lutetium-doped wurtzite GaN (16.7% of cation sites), (0001) film, ε$_{xx}$ = ε$_{yy}$ = +1%, single SQS cell (Ga$_{40}$Lu$_{8}$N$_{48}$); LDA (remark: not checked against measurements); static dielectric tensor component ε$_{11}$ = ε$_{22}$ at constant strain (3 ∥ c) 10.52; static relative permittivity ε$_{r}$ along c at constant strain 12.28
compacted SiO$_{2}$ glass, reaction Si-O + H2O → Si-OH + H-O of one molecule with one Si-O bond, site selected as typical, Si–O distance 1.63 Å, first shell of 4 O for the attacked Si and 2 Si for the leaving O, Si–O–Si = 131°; r2SCAN on r2SCAN+rVV10 geometries (remark: barely checked against measurements; the glass is a bond-switching model; other bonds change too; probably about 0.2 eV too low, to judge by coupled cluster on molecules; includes the molecule's move from another atom, where it may react more easily; the attacked bond doesn't fully break); activation energy relative to the molecule's lowest-energy state next to the bond 1.77 eV
the reaction SiI2* → SiI* + I* on Ni-terminated δ-Ni2Si(100) (axes b < a < c); harmonic transition-state theory on r2SCAN+rVV10//rev-vdW-DF2 (remark: the same calculation in rev-vdW-DF2 missed its lab check on barriers; the saddle has no imaginary mode on a rigid slab); log10 of the fraction of gas-phase collisions with the surface that lead to reaction at 300 °C 0.0
gas-phase abstraction Ru(C6H6)(chd) + Cl → Ru(cyclo[CH2CHCHCHCHCH])(C6H6) + HCl, chd: 1,3-cyclohexadiene; transition-state theory with Eckart tunneling on ωB97M-V//ωB97X-D3(BJ) (remark: not checked against measurements; in ωB97M-V at 300 °C it's limited by collisions, so only an upper bound; overstated, as the saddle lies below the reactants); common logarithm of the limiting high-pressure reaction probability per collision at 100 °C 0.0; common logarithm of the limiting high-pressure reaction probability per collision at 200 °C 0.0; common logarithm of the limiting high-pressure reaction probability per collision at 300 °C 0.0; common logarithm of the limiting high-pressure reaction probability per collision at 400 °C 0.0
low-k OSG Si-C scission by F⁻(aq) with NH$_{4}$⁺(aq) (cluster model SiF$_{3}$-CH$_{3}$), 1 M pre-complexed etchant, +3 explicit H2O, associative route; DLPNO-CCSD(T)/CBS//B3LYP-D4 plus ωB97M-V/SMD solvation (remark: this method missed its lab check); ΔG‡ at 25 °C (maximum rise in G from the reactants or any prior minimum) 136.2 kJ mol⁻¹; log10 of the Eyring rate constant per bond (s⁻¹) at 25 °C and 1 M preassociated etchant -11.1
isolated neutral Li–Ne atom pair, lowest-lying state found, classical elastic scattering, repulsive part of the interaction, Li initially at rest, vs. Ne lab kinetic energy; scalar-relativistic r2SCAN (remark: not checked against measurements); S$_{n}$(E = 391 eV) 174 eV Å²; S$_{n}$(E = 1172 eV) 208 eV Å²; S$_{n}$(E = 3908 eV) 224 eV Å²; S$_{n}$(E = 11723 eV) 203 eV Å²
amorphous In-Zn-O with In:Zn = 1:3, O atom (bonded to 1 In and 3 Zn; 2.74 Å from the defect) at an O vacancy holding one H (charge +1; as H on metal; the missing O was bonded to 1 In and 3 Zn; nearest metals In at 1.9 Å, Zn at 2.0 Å, Zn at 2.0 Å, Zn at 2.3 Å and Zn at 3.4 Å); HSE06 on r2SCAN geometries (remark: such values missed their lab check; a learned potential made the glass; includes a lasting rearrangement of the glass); ¹⁷O quadrupole coupling constant (C_Q) -2.60 MHz
H interstitial near the amorphous Al$_{2}$O$_{3}$/amorphous SiO$_{2}$ interface, within amorphous SiO$_{2}$, 3.5 Å off interface 2, attached to 1 O in charge state q = +1, to 2 Al in charge state q = -1, electron chemical potential at the VBM of a-Al$_{2}$O$_{3}$, H$_{2}$ molecules as reference; r²SCAN (remark: one site in one model; its depth differs with its charge; not checked against measurements); formation energy (q = -1) 3.63 eV
SiH3 adsorbed on bare Mo(110), coverage 0.89 per nm², intact; rev-vdW-DF2 (remark: at best metastable, as a reacted form is lower in r2SCAN+rVV10); d$_{min}$(Si_ads-Mo_surf) 2.54 angstrom
P-doped silica glass (PSG, atomic P/Si = 1/8, Si$_{32}$P$_{4}$O$_{74}$ supercell), one CO2 molecule; transition-state theory on rev-vdW-DF2 on r2SCAN+rVV10 geometries (remark: not checked against measurements; the glass is a bond-switching model; uncertain by an order of magnitude or more; a real film may be far more permeable; in some cells what the saddle joins is unconfirmed, or the barrier is only a lower bound for its path); log10 permeability in mol/(m s Pa) at 200 °C (dilute-gas limit, median of 5 cells) -26.6; log10 permeability in mol/(m s Pa) at 400 °C (dilute-gas limit, median of 5 cells) -23.4; log10 permeability in mol/(m s Pa) at 900 °C (dilute-gas limit, median of 5 cells) -20.0
polar orthorhombic (Pca21) ZrO2 with Si on 6.25% of the cation sites and uncompensated vacancies on 3.12% of the O sites, stress-free, one quasi-random Zr30Si2O62 cell, uniform polarization reversal with oxygen crossing the cation planes, through Pbcm; r²SCAN (remark: the same calculation in r2SCAN+rVV10 missed its lab check; real films switch at far lower fields); intrinsic coercive field from the maximum slope of the switching path, forward 18.1 MV/cm; intrinsic coercive field for backward switching, from the steepest slope of the energy path 18.4 MV/cm
amorphous InGaZnO$_{4}$ with a low mass density of 5.24 g cm⁻³, Zn atom (bonded to 4 O; 2.45 Å from the defect) at interstitial H (charge -1; as a hydroxyl; nearest metals Ga at 2.4 Å, Zn at 2.5 Å, Zn at 2.5 Å, In at 2.6 Å and In at 3.1 Å); r²SCAN (remark: not checked against measurements; a learned potential made the glass; metals trap two of the electrons, and in HSE06 such forms are almost never as stable as charge +1; includes a lasting rearrangement of the glass; without the cell's charged background, about 0.2 eV higher per unit of positive charge; with the core hole its sign may differ); ΔE$_{B}$(Zn 1s, initial state) with respect to the pristine-film Zn average -0.22 eV; initial-state Zn 1s core-level binding energy shift relative to the same atom in the defect-free structure -0.39 eV